We ran G0W0@ωB97X-D3(BJ)//ωB97X-D3(BJ) on gaseous GaHI (name: hydridoiodogallium) (remark: not checked against measurements) and found that its ionisation energy of occupied level 7, counted from the highest, degenerate levels grouped is 15.0 eV, its ionisation energy of occupied level 8, counted from the highest, degenerate levels grouped is 21.0 eV and its ionisation energy of occupied level 9, counted from the highest, degenerate levels grouped is 27.0 eV.
We ran G0W0@ωB97X-D3(BJ)//ωB97X-D3(BJ) on gaseous NbF5(NHMe2) (name: (dimethylamine)pentafluoroniobium) (remark: not checked against measurements) and found that its ionisation energy of occupied level 7, counted from the highest, degenerate levels grouped is 15.1 eV, its ionisation energy of occupied level 8, counted from the highest, degenerate levels grouped is 15.3 eV, its ionisation energy of occupied level 9, counted from the highest, degenerate levels grouped is 16.0 eV, its ionisation energy of occupied level 10, counted from the highest, degenerate levels grouped is 16.1 eV, its ionisation energy of occupied level 11, counted from the highest, degenerate levels grouped is 16.3 eV and its ionisation energy of occupied level 12, counted from the highest, degenerate levels grouped is 16.7 eV.
We ran G0W0@ωB97X-D3(BJ)//ωB97X-D3(BJ) on gaseous Zn(O2CH) (name: (formato)zinc) (remark: not checked against measurements) and found that its ionisation energy of occupied level 7, counted from the highest, degenerate levels grouped is 15.2 eV, its ionisation energy of occupied level 8, counted from the highest, degenerate levels grouped is 15.8 eV, its ionisation energy of occupied level 9, counted from the highest, degenerate levels grouped is 16.7 eV, its ionisation energy of occupied level 10, counted from the highest, degenerate levels grouped is 17.8 eV, its ionisation energy of occupied level 11, counted from the highest, degenerate levels grouped is 17.8 eV and its ionisation energy of occupied level 12, counted from the highest, degenerate levels grouped is 17.9 eV.
When gaseous ZrCl3(NMe2) (name: trichloro(dimethylamido)zirconium) is calculated with G0W0@ωB97X-D3(BJ)//ωB97X-D3(BJ) (remark: not checked against measurements), the ionisation energy of occupied level 7, counted from the highest, degenerate levels grouped is 12.6 eV, the ionisation energy of occupied level 8, counted from the highest, degenerate levels grouped is 12.8 eV, the ionisation energy of occupied level 9, counted from the highest, degenerate levels grouped is 13.2 eV, the ionisation energy of occupied level 10, counted from the highest, degenerate levels grouped is 14.1 eV, the ionisation energy of occupied level 11, counted from the highest, degenerate levels grouped is 14.7 eV and the ionisation energy of occupied level 12, counted from the highest, degenerate levels grouped is 16.0 eV.